Computed values

Task: estimate the LAK result for CrIr3 (Pm-3m) (-1.5% biaxial strain in the (110) plane).
Answer: net magnetization 0.33 μB per atom

Task: estimate the r2SCAN+rVV10 result for YMn₂SiP (No. 107).
Answer: net magnetization 0.84 μB per atom

Q: What does BEEF-vdW give for TaNb₂Au₆In₃ (No. 65)?
A: The volume per atom is 19.4 A^3/atom.

Task: estimate the DFT-HSE06 result for CaLaRhPt (No. 38).
Answer: formation enthalpy -0.90 eV/atom

Q: What does DFT-PBEsol give for ordered ScP₀.₈As₀.₂ (No. 71)?
A: The calculated band gap is 0.00 eV.

Q: What does MS1 give for NaRuF6 (R-3) (-1% biaxial strain in the (0001) plane)?
A: The net magnetization is 0.38 μB per atom.

Q: What does DFT-r2SCAN give for ordered Hf₀.₇₅Zr₀.₂₅Se₂ (No. 164) (at 4 GPa)?
A: The calculated lowest direct band-gap energy E_dir is 1.077 eV.

Task: estimate the DFT (LDA) result for Ti₂Os (No. 164) (remark: doubtful).
Answer: volume per atom 14.5 A^3/atom

Q: What does DD-RSH-CAM give for Zn₃S₂Te (No. 119)?
A: The calculated lowest direct band-gap energy E_dir is 2.475 eV.

Q: What does PET-OMAD-S (machine-learned potential) give for zinc telluride (ZnTe) (No. 181) (+4.5% shear strain between [0001] and [1-100])?
A: The lowest q = 0 optical phonon frequency ν_opt (minus sign if imaginary) is 46.12 1/cm.

Task: estimate the PET-OMat-S (machine-learned potential) result for Pb2ZnSSe2 (P-3m1) (on the lattice of Pb2SnSSe2).
Answer: lowest q = 0 optical phonon frequency ν_opt (minus sign if imaginary) -81.68 1/cm

Task: estimate the DFT-r2SCAN result for AgHfPd₂ (No. 123).
Answer: formation enthalpy -0.57 eV/atom

Task: estimate the r2SCAN+rVV10 result for Y₂Ni₂Ga (No. 71) (+0.75% biaxial strain in the (001) plane).
Answer: volume per atom 18.3 A^3/atom

Task: estimate the DFT-r2SCAN result for gallium nitride (GaN) (No. 136) (at 4 GPa).
Answer: a-axis length 5.433 Å, lattice constant c 3.174 Å, density 5.935 g/cc, mean NN distance 1.907 Å, shortest Ga nearest-neighbour distance 1.907 Å and longest Ga–X distance (X = first-shell neighbor) 1.970 Å
In the lab, GaN (hexagonal, P63mc) at ambient pressure shows a density of 6.1 g/cm³ (293 K).

Task: estimate the DFT-PBEsol result for Ca₂Fe₃CoSi₂P₂ (No. 5).
Answer: longitudinal wave speed c_L in a polycrystal 7.066 km s⁻¹, polycrystalline transverse sound velocity 4.336 km s⁻¹ and Debye characteristic temperature from elastic data 589.1 K

Task: estimate the DFT-r2SCAN result for A15 Mo₃Sn (No. 223) (+0.8% biaxial strain in the (110) plane).
Answer: density of states within about 0.2 eV of the Fermi energy 0.571 states/eV per atom, energy relative to the unstrained structure 2.586 meV/atom and half-trace of the in-plane stress tensor (compression negative) 3.107 GPa

Q: What does PET-OMat-S (machine-learned potential) give for La₂CuGaAl₆ (No. 99)?
A: The bulk modulus B is 75 GPa.

Q: What does SCAN+rVV10 give for SrLaNO (No. 160)?
A: The CBM effective mass is 0.61 m₀.

Q: What does rev-vdW-DF2 give for Au₂PtZn₄ (No. 166)?
A: The density of states within about 0.2 eV of the Fermi energy is 0.226 states/eV per atom.

Q: What does DFT-PBEsol give for NaRbBi₂Se₄ (No. 5) (on the lattice of NaRbBi2S4)?
A: The lowest q = 0 optical phonon frequency ν_opt (minus sign if imaginary) is 24.87 1/cm.

Q: What does DFT-HSE06 give for CsRb₂AsF₆ (No. 146)?
A: The lowest q = 0 optical phonon frequency ν_opt (minus sign if imaginary) is 58.29 1/cm.

Task: estimate the N12 result for PtTeS (P3m1) (remark: doubtful: it includes the strain energy of another functional's geometry).
Answer: enthalpy of mixing ΔH_mix from the P3̄m1 end members PtS₂ and PtTe₂ 63.46 meV/atom

Task: estimate the DFT-r2SCAN result for Ge₂CN₄ (No. 41).
Answer: volume per atom 14.7 A^3/atom

Task: estimate the DFT (LDA) result for Ca2Ta2O7 (Fd-3m).
Answer: calculated lowest direct band-gap energy E_dir 2.309 eV